[r2SCAN+rVV10] OH-terminated α-Al2O3(1-102) with terminal and bridging OH densities of 4.1 and 4.1 nm⁻², respectively, C atom (bonded to 2 H, C and S) of intact adsorbed EtSH, coverage 0.82 per nm² (remark: at best metastable, as a reacted form is lower): bond length C-H = 1.09 Å, bond length C-C = 1.52 Å, bond length C-S = 1.83 Å, height above the adsorbate-free surface's top heavy atom = 1.6 Å
[r2SCAN + T-matrix and Boltzmann transport] zinc-blende Ge0.5Si0.5, Co dopant on a Si site, ordered model, neutral, 1 unpaired electron, 1e20 defects/cm³ (remark: this method missed its lab check; leaves out scattering by the defect's spin or reorientation; rough, as its electronic state depends on the k-points; the real, disordered material conducts heat much less well): mean phonon-defect scattering rate from the mass change alone (0.5 THz) = 0.0018 ns⁻¹, mean phonon-defect scattering rate from the mass change alone (1 THz) = 0.031 ns⁻¹, mean phonon-defect scattering rate from the mass change alone (1.5 THz) = 0.19 ns⁻¹, mean phonon-defect scattering rate from the mass change alone (2 THz) = 0.95 ns⁻¹, mean phonon-defect scattering rate from the mass change alone (3 THz) = 11 ns⁻¹, mean phonon-defect scattering rate from the mass change alone (4 THz) = 6.4 ns⁻¹
[GGA-PBEsol] amorphous InGaZnO4 surface carrying 6.9 × 10¹⁴ OH/cm², band of the bend of OH bonded to Ga and Hf (the lower in wavenumber of 2 such; one mode per cell) at the reacting site after the step O-H* + HfCl4 → O-HfCl3* + HCl, 1.2 nm² cell (remark: not checked against measurements; one small patch, and a learned potential made the glass; the product may have lower forms; rough, from few k-points): infrared intensity (per cell, summed over both in-plane directions) = 78 km/mol
[r2SCAN+rVV10] a-SiCN:H with 21 at.% H (modeled as Si46N32C26H28), reaction Si-C + H2 → Si-H + H-C of one molecule with one Si-C bond, at one 1.9 Å bond picked for a low product, with the attacked Si bonded to 2 N and 2 C, and the leaving C to 3 Si at angles of 110° and 117° to the bond, before the molecule comes (remark: the glass is a bond-switching model): Bader charge of the attacked Si = 2.88 e, Bader charge of the leaving C = -2.46 e
[PBE0-D3(BJ)//ωB97X-D3(BJ)] gas-phase formation of Ga(PH2)F2 and HF from GaF3 and PH3 by protonolysis: reaction enthalpy at 298 K = -0.3 kJ/mol
[r2SCAN meta-GGA] Ge dangling bond back-bonded to three O atoms near the GeO2/Ge(111) interface, 5.9 Å into the amorphous GeO2 from interface 2 (remark: one site in one model; its depth differs with its charge; the same calculation in HSE06 missed its lab check): effective correlation energy U (charge 0) = 0.09 eV
[r2SCAN+rVV10] clean Mo(110), band of the In-C stretch of CH3 bonded to In (one mode per cell) at the reacting site after the step InMe3 → InMe2* + Me*, 1.1 nm² cell (remark: the product may have lower forms): mean length of the stretching bonds = 2.157 Å, Cartesian force constant between the bond's two atoms (along the bond) = 9.3 eV/Å²
[PBEsol ΔSCF on r2SCAN+rVV10 geometries] Ge(100)-p(2×2) (clean, buckled dimers), surface Ge atom (bonded to 4 Ge, and to Al of the adsorbate; 1.9 Å below the adsorbate-free surface's top heavy atom) beside the adsorbed product of the step AlMe2* → AlMe* + Me* (earlier: AlMe3 monomer dissociates at its bond to Me), coverage 0.78 per nm² (remark: its lab check passed, but had no case like this; a 3p hole stands in for the 3d one; the product may have lower forms): core-level Ge 3d5/2 binding energy (from the vacuum level of the adsorbate-free surface, calibrated to one measured line) = 33.56 eV, core-level Ge 3d5/2 binding-energy shift (relative to the substrate's own line) = -0.26 eV
[ωB97M-V/SMD//B3LYP-D4] second intermediate in the aqueous cleavage of the Si-O bond of Si(OSiH3)2(CH3)-OSiH3 (a cluster model of a low-k organosilicate) by water (helped by F⁻), 3 further explicit waters, etchant at 1 mol/L, associative path; at this point: adduct: Si-O Wiberg bond order (bond to the leaving group) = 0.40, intrinsic atomic orbital charge on the central Si = 1.75 e, intrinsic atomic orbital charge on the leaving O = -0.95 e
[r2SCAN meta-GGA] amorphous mixed oxide of indium, gallium and zinc in the atomic proportions 10:1:1, O atom (bonded to 4 In; 3.42 Å from the defect) at interstitial H (charge -1; as H on metal; nearest metals In at 1.9 Å, In at 2.0 Å, Zn at 2.5 Å, In at 3.0 Å and In at 3.6 Å) (remark: such values missed their lab check; a learned potential made the glass; usually not the lowest form at this charge; the sign means little, as η is near 1): quadrupole coupling C_Q of ¹⁷O = 2.66 MHz, field-gradient asymmetry η = 0.97
[HSE06 ΔSCF] nitrided SiO2 layer on (001)-oriented Si, Si atom (bonded to 4 O at 1.61 to 1.63 Å; bonded to the added O; 5.7 Å into the amorphous SiO2 from the other interface) at a Si dangling bond (backed by three O) with added OH (charge 0; 5.4 Å into the amorphous SiO2 from the interface) in a stack (remark: atoms' shifts narrowly missed their lab check; one small model of the interface; the frozen core made Si's shifts 12% too large in test molecules): core-level Si 2p binding-energy shift (relative to the same atom without the defect) = 0.43 eV
[GGA-PBEsol] W diffusion along the coincidence interface of Ru(0001) with Al-terminated α-Al2O3(0001), matched at 3:1 surface cells, rotated by 30°, Al2O3 strained by -1.6% and -1.6% (remark: the same calculation in r2SCAN missed its lab check; an idealized interface; not relaxed in its magnetic state; the cell's two interfaces act on each other across the thin layer): migration barrier of the pair of substitutional W and a vacancy on Ru sites (along [2-1-10]) = 2.44 eV, migration barrier of the pair of substitutional W and a vacancy on Ru sites (along [01-10]) = 2.44 eV